First-principles data

compound & symmetry & system & theory & remark & isotropic ⁷³Ge hyperfine coupling a [MHz] & axial ⁷³Ge hyperfine coupling b (A∥ = a + 2b) [MHz] \\
\hline
diamond-cubic Ge & Fd-3m & interstitial Mn, at the measured lattice, charge +1, spin 2, about C3v symmetry, nucleus: Ge with 4 Ge at 2.43 to 2.44 Å, 5.02 Å from the atom with the most spin, mean of 3 alike & HSE06 & the isotropic part lacks core polarization & -1.71 & -0.22 \\
rutile GeO2 & P42/mnm & Cd on Ge's site, charge -1, spin 1/2, about D2h symmetry, nucleus: Ge with 6 O at 1.87 to 1.91 Å, 5.76 Å from the atom with the most spin, mean of 2 alike & HSE06 & the isotropic part lacks core polarization & 1.18 & -0.02 \\
zinc-blende GeSi & - & Zn at the Si position, an ordered alloy, charge 0, spin 1, about C3v symmetry, nucleus: Ge with 4 Si at 2.40 to 2.41 Å, 3.91 Å from the atom with the most spin, mean of 6 alike & r2SCAN on HSE06 geometries & probably depends on the cell's size; the isotropic part lacks core polarization & -1.65 & -0.82 \\